{"compound": "grain-boundary Nb in fcc Ir, S11 (113)[1-10] symmetric tilt boundary", "system": "solute on the Ir site 1.3 Å away from the interface plane, boundary area of 0.86 nm² per solute atom", "method": "r2SCAN meta-GGA", "remark": "this method missed its lab check", "segregation energy from a substitutional site in bulk Ir (negative if bound) [eV]": 0.02}
{"compound": "O at the Ir(111)/N-terminated wurtzite AlN(000-1) coincidence interface", "system": "most stable interstitial site that displaces no host atom, one solute atom per 0.77 nm², matched at 4:3 surface cells, rotated by 30°, AlN strained by 1% and 1%", "method": "r2SCAN meta-GGA", "remark": "not checked against measurements; an idealized interface, with no sites tried inside the AlN; a lower, rearranged form isn't counted", "segregation energy from a substitutional site in bulk Ir (negative if bound) [eV]": -2.17}
{"compound": "Co at the Ir/α-Al2O3 coincidence phase boundary, (111) plane of Ir against the Al-terminated (0001) plane of α-Al2O3", "system": "one solute per 0.77 nm² of interface, lattice-matched at 3:1 surface cells with a 30° twist, mismatch strain of -1.1% and -1.1% taken up by Al2O3", "method": "r2SCAN meta-GGA", "remark": "not checked against measurements; an idealized interface, with no sites tried inside the Al2O3; the cell's two interfaces act on each other across the thin layer", "segregation energy from a substitutional site in bulk Ir (negative if bound) (most stable site) [eV]": -0.42}
{"compound": "Ru at the coincidence boundary between Ir (111) and TiN (001)", "system": "solute at the most compressed of the Ir sites, 1.02 nm² of interface per solute, matching 16:11 surface unit cells, rotated 4.3°, TiN at 3.6% and 0.3% strain", "method": "r2SCAN meta-GGA", "remark": "not checked against measurements; an idealized interface, with no sites tried inside the TiN", "segregation energy from a substitutional site in bulk Ir (negative if bound) [eV]": 0.01}